Computed values

the reaction AlH(CH3)2* → AlH(CH3)* + CH3* on Al-terminated Al3Ta(110) precovered with 5.7 I per nm², 1.4 nm² cell
functional: r²SCAN+rVV10//rev-vdW-DF2
remark: this method puts whole depositions too far uphill; an adsorbed state may be short-lived; the layer rearranges into a higher form than its reference, and a lower one may exist
reaction energy (each species adsorbed separately): 0.27 eV